formula & symmetry & system & theory & remark & VBM depth below vacuum [eV] \\
\hline
rhombohedral AcOH (101̄0) surface & R3̄m & 3.6 Å film & LDA & - & 4.9 \\
monoclinic LiPoO₂Br (010) surface & P2₁/m & 8.2 Å film & GGA-PBEsol & - & 6.4 \\
monoclinic Sc₄N₂Se₃ (010) surface & C2/m & 7.3 Å film & r²SCAN & - & 5.0 \\
monoclinic Ge₂Si₅C (010) surface & Cm & 5.5 Å film & HSEsol & doubtful: the cells may differ in a second way, such as a distortion that only some of them made, so their differences needn't come from the stated change & 5.2 \\
rhombohedral LiLuTe₂ (112̄0) surface & R3̄m & 6.3 Å film & mBEEF & - & 4.8 \\
BaCu2HfSe4 & I222 & (001) surface, 12.7 Å film & HSE & - & 5.8 \\
tetragonal Ga₂GeTe (110) surface & I4̄2d & 4.2 Å film & r²SCAN & - & 5.3 \\
LiCrGe2O6 & C2/c & (001) surface, 5.1 Å film & HSE & - & 7.3 \\
SnSe2 & R-3m & sheet, 3 layers & MS-PBEl & - & 6.1 \\
lead diiodide & - & Sn on the Pb site (Sn_Pb) in a sheet, 1 in 12 & GGA-PBEsol & - & 6.0 \\
monoclinic Ga₄N₂PAs (010) surface & Cm & 8.8 Å film & GGA-PBEsol & - & 4.9 \\
ordered AlP₀.₅As₀.₅ & - & slab cut parallel to the (110) plane, about 8 Å thick, with Sb for the outermost As & r²SCAN & - & 5.6 \\
orthorhombic Ag₂SnSe₃ (010) surface & Fdd2 & 19.2 Å film & MS0 & - & 5.5 \\
Hf₂PtSe₄Te₂ & - & nanosheet & WC & doubtful & 4.9 \\
Li2SnO3 & Cmc21 & (100) surface, 15.1 Å film & LDA & - & 6.5 \\
monoclinic ordered GeS₀.₂₅Se₀.₇₅ & P2₁/m & nanosheet, 2 layers & HSE & - & 5.1 \\
tetragonal Fr₂AgAuCl₆ (100) surface & I4/mmm & 10.9 Å film & HISS & - & 7.4 \\
Bi2InS4I & C2/m & (010) surface, 9.8 Å film & LDA & - & 5.7 \\
orthorhombic SrCaMgAsSb (100) surface & Cmc2₁ & 9.0 Å film & HISS & - & 4.1 \\
uranyl difluoride & - & H on the F site (H_F) in a sheet, 1 in 14 & r²SCAN & - & 9.2 \\
monoclinic scandium sesquisulfide (010) surface & C2/c & 10.8 Å film & HSE & - & 6.5 \\
Al2SiTe & I-42d & (110) surface, 6.3 Å film & optB88-vdW & - & 5.1 \\
tetragonal ordered ZnS₀.₂₅Te₀.₇₅ (100) surface & I4̄2m & 14.7 Å film & r²SCAN & - & 4.9 \\
tetragonal Zn₂OSe (110) surface & I4̄2d & 5.4 Å film & GGA-PBEsol & - & 5.7 \\